gas-phase dissociative ionization e⁻ + TiF4(NMe3) → TiF3(NMe3) + F⁺ + 2 e⁻ by PBE0-D3(BJ)//ωB97X-D3(BJ) (remark: not checked against measurements) → thermochemical threshold energy at 0 K 22.70 eV
ionizing electron–FeBr(CO)4 collision in the gas phase that yields the FeBr(CO)3 cation, a neutral CO fragment and 2 free electrons by PBE0-D3(BJ)//ωB97X-D3(BJ) (remark: not checked against measurements) → thermochemical threshold energy at 0 K 8.87 eV
electron-impact fragmentation of V(O)H2 gas into the cation V(O)H⁺ and the atomic anion H⁻ by CCSD(T)//ωB97X-D3(BJ) (remark: not checked against measurements; some of this molecule's thresholds have a large triples correction) → thermochemical threshold energy at 0 K 9.86 eV
gas-phase dissociative ionization e⁻ + SiMe(OMe) → SiMe⁺ + OCH3 + 2 e⁻ by PBE0-D3(BJ)//ωB97X-D3(BJ) (remark: not checked against measurements) → thermochemical threshold energy at 0 K 11.57 eV
gas-phase dissociative ionization e⁻ + HfCl3(OtBu) → HfCl2(OtBu) + Cl⁺ + 2 e⁻ by B2GP-PLYP-D3(BJ)//ωB97X-D3(BJ) (remark: not checked against measurements) → thermochemical threshold energy at 0 K 18.23 eV
the gas-phase dissociative electron attachment e⁻ + MoBr3 → MoBr2⁻ + Br by CCSD(T)//ωB97X-D3(BJ) (remark: not checked against measurements) → thermochemical threshold energy at 0 K 0.60 eV
the gas-phase dissociative ionization e⁻ + Mg(tBu)Cl → Mg(tBu)⁺ + Cl + 2 e⁻ by B2GP-PLYP-D3(BJ)//ωB97X-D3(BJ) (remark: not checked against measurements) → thermochemical threshold energy at 0 K 10.90 eV
the gas-phase dissociative electron attachment e⁻ + IrO2H → IrO2⁻ + H by r²SCAN-D4//ωB97X-D3(BJ) (remark: not checked against measurements) → thermochemical threshold energy at 0 K 0.18 eV
electron-impact cracking of GeFCl2 gas to GeCl2⁺ + F + 2e⁻ by PBE0-D3(BJ)//ωB97X-D3(BJ) (remark: not checked against measurements) → thermochemical threshold energy at 0 K 13.17 eV
gas-phase dissociative ionization e⁻ + SnMe3(NCO) → SnMe2(NCO)⁺ + CH3 + 2 e⁻ by ωB97M-V//ωB97X-D3(BJ) (remark: not checked against measurements) → thermochemical threshold energy at 0 K 9.92 eV
gas-phase ion-pair dissociation e⁻ + NiPr → (CH3)2CN⁺ (rearranged) + H⁻ + e⁻, parent molecule: isopropylnitrene by B2GP-PLYP-D3(BJ)//ωB97X-D3(BJ) (remark: not checked against measurements) → thermochemical threshold energy at 0 K 6.72 eV
gas-phase dissociative ionization e⁻ + Sn(iPr)(NMe2) → Sn(NMe2)⁺ + iPr + 2 e⁻ by ωB97M-V//ωB97X-D3(BJ) (remark: not checked against measurements) → thermochemical threshold energy at 0 K 8.38 eV
gas-phase dissociative electron attachment e⁻ + ScHEt2 → ScHEt + C2H5⁻ by r²SCAN-D4//ωB97X-D3(BJ) (remark: not checked against measurements) → thermochemical threshold energy at 0 K 3.13 eV
EI fragmentation MnBr + e⁻ → Br⁺ + Mn + 2e⁻ in the gas phase by B2GP-PLYP-D3(BJ)//ωB97X-D3(BJ) (remark: not checked against measurements; includes a large, rough spin-orbit shift) → thermochemical threshold energy at 0 K 14.52 eV
gas-phase dissociative attachment (e + WCl5(OH2) → H2O + WCl5⁻) by ωB97M-V//ωB97X-D3(BJ) (remark: not checked against measurements) → thermochemical threshold energy at 0 K -2.93 eV
the gas-phase ion-pair formation e⁻ + Al(CH2Ph)Cl2 → AlCl2⁻ + CH2Ph⁺ + e⁻ by ωB97M-V//ωB97X-D3(BJ) (remark: not checked against measurements) → thermochemical threshold energy at 0 K 7.84 eV
fragmentation of a free Ti(SH) molecule into Ti⁺ + SH⁻ by inelastic electron scattering by CCSD(T)//ωB97X-D3(BJ) (remark: not checked against measurements) → thermochemical threshold energy at 0 K 7.83 eV
gas-phase dissociative ionization e⁻ + tBuF → CH3CFCH3 + CH3⁺ + 2 e⁻, parent molecule: tert-butyl fluoride by ωB97M-V//ωB97X-D3(BJ) → thermochemical threshold energy at 0 K 13.56 eV
gas-phase dissociative electron attachment e⁻ + SiMe3(OMe) → SiMe3⁻ + OCH3 by PBE0-D3(BJ)//ωB97X-D3(BJ) (remark: not checked against measurements) → thermochemical threshold energy at 0 K 4.02 eV
the gas-phase ion-pair formation e⁻ + AlEtCl2 → AlCl2⁻ + C2H5⁺ + e⁻ by ωB97M-V//ωB97X-D3(BJ) (remark: not checked against measurements) → thermochemical threshold energy at 0 K 8.98 eV
EI fragmentation pathway SiN + e⁻ → Si⁺ + N + 2e⁻ (gas phase), parent molecule: silicon mononitride by ωB97M-V//ωB97X-D3(BJ) (remark: not checked against measurements) → thermochemical threshold energy at 0 K 12.48 eV
gas-phase electron-impact dissociative ionization TaO(OH)3 + e⁻ → OH⁺ + TaO(OH)2 + 2e⁻ by r²SCAN-D4//ωB97X-D3(BJ) (remark: not checked against measurements) → thermochemical threshold energy at 0 K 18.44 eV
gas-phase dissociative electron attachment e⁻ + InMe2(NMe2) → InMe(NMe2) + CH3⁻ by B2GP-PLYP-D3(BJ)//ωB97X-D3(BJ) (remark: not checked against measurements) → thermochemical threshold energy at 0 K 2.71 eV
gas-phase ion-pair formation e⁻ + Ge(NMe2)2 → Ge(NMe2)⁺ + NMe2⁻ + e⁻ by ωB97M-V//ωB97X-D3(BJ) (remark: not checked against measurements) → thermochemical threshold energy at 0 K 8.81 eV
electron-impact fragmentation of NClBr gas into the cation NCl⁺ and the atomic anion Br⁻ by B2GP-PLYP-D3(BJ)//ωB97X-D3(BJ) (remark: not checked against measurements) → thermochemical threshold energy at 0 K 8.98 eV
the gas-phase ion-pair formation e⁻ + BMe2(NSi2H6) → BMe2⁺ + NSi2H6⁻ + e⁻ by B2GP-PLYP-D3(BJ)//ωB97X-D3(BJ) (remark: not checked against measurements) → thermochemical threshold energy at 0 K 8.82 eV
fragmentation of a free HfF molecule into atomic hafnium and the F⁻ anion upon electron capture by CCSD(T)//ωB97X-D3(BJ) (remark: not checked against measurements; an atom's spin-orbit lowering may be too small) → thermochemical threshold energy at 0 K 3.59 eV
gas-phase dissociative ionization e⁻ + tBuCOOH → CH3C(CH2)(CH3)C(O)OH⁺ (rearranged) + H + 2 e⁻, parent molecule: pivalic acid by B2GP-PLYP-D3(BJ)//ωB97X-D3(BJ) (remark: this method's mean absolute error is over its lab check's limit) → thermochemical threshold energy at 0 K 10.98 eV
the gas-phase dissociative electron attachment e⁻ + Ta(SiMe3)Cl4 → TaCl4 + SiMe3⁻ by ωB97M-V//ωB97X-D3(BJ) (remark: not checked against measurements) → thermochemical threshold energy at 0 K 1.17 eV
the gas-phase dissociative ionization e⁻ + SiEt2Cl2 → SiEt2Cl⁺ + Cl + 2 e⁻ by r²SCAN-D4//ωB97X-D3(BJ) (remark: not checked against measurements) → thermochemical threshold energy at 0 K 11.45 eV
the gas-phase ion-pair formation e⁻ + HNiPr2 → (CH3)2CHNHCH(CH2)CH3⁺ (rearranged) + H⁻ + e⁻, parent molecule: diisopropylamine by CCSD(T)//ωB97X-D3(BJ) (remark: not checked against measurements) → thermochemical threshold energy at 0 K 7.94 eV
gas-phase dissociative electron attachment e⁻ + InMe3(NH3) → InMe3⁻ + NH3 by CCSD(T)//ωB97X-D3(BJ) (remark: not checked against measurements) → thermochemical threshold energy at 0 K 0.37 eV